Simulation summary

amorphous In-Ga mixed oxide with a molar In-to-Ga ratio of 2:1, O atom (bonded to 4 In; to 3 In without the defect; 3.86 Å from the defect) at an O vacancy (charge 0; the missing O was bonded to 1 In and 2 Ga; nearest metals Ga at 2.0 Å, In at 2.1 Å, Ga at 2.3 Å, In at 2.4 Å and In at 3.2 Å) / LAK on r²SCAN geometries (remark: such values missed their lab check; a learned potential made the glass; the sign means little, as η is near 1) / oxygen-17 quadrupolar coupling C_Q 1.43 MHz
reaction [TiF(OH)(H$_2$O)$_4$]²⁺ ⇌ [TiOF(H$_2$O)$_4$]⁺ + H⁺ in aqueous solution / ωB97M-V/SMD//B3LYP-D4 with no outer waters and a literature proton hydration energy (remark: this method missed its lab check; the method's mean absolute error on like measurements is 4.1 log units) / pKa value at 25 °C -9.1 / standard Gibbs free energy of reaction at 25 °C -52.2 kJ mol⁻¹
Si-I, B$_\text{Si}$-V$_\text{Si}$ associate, total magnetic moment 1 μB for q = 0 and 2 μB for q = -1 / r2SCAN meta-GGA (remark: the spin is unsure) / mass-weighted atomic displacement between the relaxed 0 and -1 charge states 2.85 amu^½ Å / peak atomic displacement for the 0/-1 charge-state pair 0.24 Å
free-standing HfO$_2$ slab (parent phase: tetragonal P42/nmc, orientation: (101), cation layers: 5), planes indexed in a 3.6 Å × 3.6 Å × 5.2 Å cell, 3 O → 2 N exchanges at a coverage of 1 per 45 Å² cell on each face / LDA on r²SCAN+rVV10 geometries (remark: not checked against measurements; it may have no barrier to the lower form; only metastable) / surface energy σ (mean of both faces, relative to the crystal and free NH3 and H2O at 0 K) 3.31 J m⁻² / E − E$_{ref}$ (ref.: bulk monoclinic P21/c with isolated NH$_3$ and H$_2$O at 0 K) 1038.4 meV per cation / reaction energy per 3 O replaced by 2 N in the bare film, consuming NH$_3$ and releasing H$_2$O (negative if favorable) 5.117 eV / absolute electrostatic potential energy difference between the vacuum regions on either side of the slab 0.00 eV
polar orthorhombic (Pca21) HfO$_2$ with Pr on 6.25% of the cation sites and compensating vacancies on 1.56% of the O sites, zero pressure, one Hf$_{30}$Pr$_2$O$_{63}$ SQS / r²SCAN+rVV10 (remark: not checked against measurements) / mean optical dielectric constant 4.70
α-cristobalite SiO2(101) with 4.9 single silanols per nm², F atom (bonded to Sn; one of 2 alike) of intact adsorbed SnF4, coverage 0.61 per nm² / r²SCAN on r²SCAN+rVV10 geometries / ground-state q$_{Bader}$(F) -0.71 e / Bader charge on core-ionised F, counting the hole's positive charge 0.04 e / Bader electron gain ΔN of the adsorbate in response to core ionization (overestimates the transferred charge) 0.13 / highest minus lowest initial-state F 1s core-level shift (CLS) among like atoms 0.08 eV
reaction TiCpCl3* → TiCpCl2* + Cl* on Al-terminated Al3Ti(110) / r²SCAN+rVV10//rev-vdW-DF2 (remark: this method puts whole depositions too far uphill; may include the slab's own magnetism) / reaction energy at infinite separation of the adsorbed species -0.87 eV
W in Im-3m, free-standing 0.44 nm diameter [100] nanowire, 3 atoms per repeat, 300 K, current along the wire / RPBE on rescaled r²SCAN geometries (remark: not checked against measurements; another spin state competes) / ballistic conductance G$_b$ 3.42 G₀ / ballistic conductance per unit cross-sectional area 1.73 ×10¹⁵ S/m² / ballistic conductance per unit area relative to bulk 1.92 / conductivity ratio σ/σ$_{bulk}$ assuming equal, constant relaxation times 0.855 / majority-spin ballistic conductance fraction G$_{maj}$/(G$_{maj}$ + G$_{min}$) 44 %
amorphous 2:1:1 indium-gallium-zinc oxide, Ga atom (bonded to 4 O; 2.87 Å from the defect) at an O vacancy holding two H (charge +2; as one H on metal and a hydroxyl; the missing O was bonded to 3 In; nearest metals In at 1.9 Å, In at 2.1 Å, In at 2.3 Å, In at 3.1 Å and Ga at 3.3 Å) / r2SCAN meta-GGA (remark: such values missed their lab check; a learned potential made the glass) / ⁷¹Ga quadrupolar coupling constant C_Q 10.5 MHz / quadrupolar asymmetry parameter η$_Q$ 0.71
Sn4/Ru(0001), unreacted with the surface / RPBE (remark: the same calculation in r2SCAN+rVV10 missed its lab check) / energy of the heaped or upright form less the flat-lying form 1.19 eV
Al_Hf–V_O pair at the 180° domain wall lying in the (100) plane of the polar o-phase (Pca2₁) of Hf$_{0.5}$Zr$_{0.5}$O$_2$, opposite tetragonal pattern in the two domains, no polar-layer offset, cation species alternating plane by plane along [001], defect complex of charge +1 at fractional coordinates (0, 0, 0) and (-0.25, -0.25, -0.25) of the nonpolar parent phase, 3-fold oxygen site, one complex per 51 Å² of wall / PBEsol on r²SCAN+rVV10 geometries (remark: not checked against measurements; the defect changes its form as the wall passes; the defect's form is only metastable; uncorrected for its images' field, which can attract the wall) / abs(ΔE) between the two domains 0.107 eV
lone Ru adatom on the Ir-alloyed Mo(110) surface, with Ir in 25% of top-layer sites / r²SCAN+rVV10 (remark: this method missed its lab check on metal adatoms; the added element's arrangement is assumed) / energy change on adsorbing an isolated atom on the surface (negative if bound) -6.176 eV
glassy InGaZnO$_4$, O atom (bonded to 2 In, 1 Ga and 1 Zn; to 1 In, 1 Ga and 1 Zn without the defect; 3.55 Å from the defect) at an O vacancy holding one H (charge +1; as H on metal; the missing O was bonded to 1 In and 3 Zn; nearest metals Zn at 1.9 Å, Zn at 2.0 Å, In at 2.0 Å, Zn at 2.8 Å and Zn at 3.3 Å) / HSE06 on r²SCAN geometries (remark: such values missed their lab check; a learned potential made the glass; includes a lasting rearrangement of the glass) / oxygen-17 quadrupolar coupling C_Q -3.32 MHz
second transition state in the aqueous cleavage of the Ge-O bond of GeH2(SiH3)-OH (a cluster model of SiGe) by OH⁻, 3 further explicit waters, etchant at 1 mol/L, associative path; at this point: Ge-O breaks and H transfer / B3LYP-D4/C-PCM / distance between the central Ge and the leaving O 2.422 Å / imaginary frequency magnitude 769 1/cm
Ir in Fm$\bar{3}$m, #225, Ge solute atom at an Ir lattice site, coherent TB on (111), / r2SCAN meta-GGA (remark: this method missed its lab check) / change in fault energy per 1% of sites, estimated for a dilute random solid solution -5.8 mJ/m²
gas-phase ligand exchange Ti(N(CH3)2)4 + BH3 → TiH(N(CH3)2)3 + BH2N(CH3)2 / r²SCAN-D4//ωB97X-D3(BJ) (remark: not checked against measurements) / relative enthalpy ΔH of the singlet TS in step 2 of 2 at 298 K (separated reactants as zero) -85.0 kJ mol⁻¹
Mn on W's site in free-standing monolayer 2H-WS2 / HSE06 hybrid DFT / preferred charge state when the Fermi level lies at the middle of the band gap 0.00 e / largest stable q (signed) 1 e / lower limit of the stable charge-state range -1 e
first intermediate in the aqueous cleavage of the Si-Si bond of SiH2(OH)-Si(SiH3)(GeH3)2 (a cluster model of SiGe) by HF, 3 further explicit waters, etchant at 1 mol/L, associative path; at this point: adduct / ωB97M-V/SMD//B3LYP-D4 / Si–Si(leaving group) Wiberg bond index 0.89 / IAO atomic charge at the Si centre 1.00 e / IAO atomic charge on the departing Si atom -0.15 e / Wiberg bond order (WBO) of the new silicon–fluorine bond 0.36
clean (0001)-oriented α-Al$_2$O$_3$ surface, Cl atom (bonded to Si, and to Al of the surface; one of 2 alike) of intact adsorbed Si2Cl6, adsorbed at an areal density of 0.73/nm² / HSE06 ΔSCF on r²SCAN+rVV10 geometries (remark: not checked against measurements; at best metastable, as a reacted form is lower) / Cl 2p3/2 BE shift (reference: Cl attached to Si in Si$_2$Cl$_6$ vapor) 0.16 eV
O-deficient site (V_O) with added F close to the a-Al$_2$O$_3$/a-In$_3$GaZn$_2$O$_8$ interface, in the amorphous In$_3$GaZn$_2$O$_8$, 0.4 Å away from interface 1 / HSE06 hybrid DFT (remark: one site in one model; a lower structure may be missing; not checked against measurements) / reaction energy for defect passivation using F$_2$ molecules as source or sink of atoms, Fermi level at the middle of the amorphous In$_3$GaZn$_2$O$_8$ band gap (exothermic negative) -2.56 eV / passivation reaction energy with HF as source and 1/2 H$_2$ as by-product, E$_F$ at mid-gap of amorphous In$_3$GaZn$_2$O$_8$ (negative if exothermic) 0.34 eV
TiN(100) (clean surface), TiCl4 adsorbed on a full inhibitor layer of acetic acid (bound by AcOH → C2H3O2* + ½ H2; 5.6 per nm²), less one molecule per cell,, surface cell area 1.78 nm² / rev-vdW-DF2//r²SCAN+rVV10 (remark: not checked against measurements) / molecular adsorption energy (negative if bound) -1.36 eV
gaseous dimethoxydimethylsilane (SiMe2(OMe)2), C atom (bonded to 3 H and Si; one of 2 alike), free molecule / HSE06 ΔSCF on r²SCAN+rVV10 geometries / vacuum-referenced C 1s core-level binding energy calibrated against one experimental peak 289.94 eV / C 1s BE shift from C with 4 bonded H neighbors in CH$_4$ vapor -0.90 eV
SiH$_2$F* -> SiHF* + H* on PtSi(011) with Si termination, in the b < a < c setting / rev-vdW-DF2 (remark: not checked against measurements) / reaction energy at infinite separation of the adsorbed species -0.37 eV
P substituting for Si at the Σ5 (310)[001] symmetric tilt grain boundary in fluorite CoSi2, one solute atom per 0.89 nm² / r2SCAN meta-GGA (remark: not checked against measurements; the host has moments that may be an artifact; the fracture surfaces are metastable) / Δ(2γ_int) per solute atom in the Rice-Wang model, solute at its most stable site on either fracture surface (negative = embrittling) -0.55 eV / change in the Griffith work of interfacial separation due to the solute (most stable site on either fracture surface) -0.10 J m⁻² / E$_{seg}$^FS (substitutional in bulk CoSi$_2$ → lowest-energy site on either fracture surface, negative = bound) -1.14 eV